Task: estimate the a mean-field microkinetic model on r2SCAN+rVV10//rev-vdW-DF2 (worse than guessing on published processes) result for thermal-mode ALD Mo on Mo(110) (precursor: MoO2Br2, co-reactant: NH3) (doses: 10 Pa for 2 s then 100 Pa for 10 s, with 5 s purges) (remark: this model missed its lab check; saturation is unsure, as dense layers rebuild the surface; no growth of Mo, with solid MoN favoured; that may be false, as this functional puts deposition too far uphill; not yet steady).
Answer: net Mo growth per cycle (100 °C) 0.00 atoms/nm²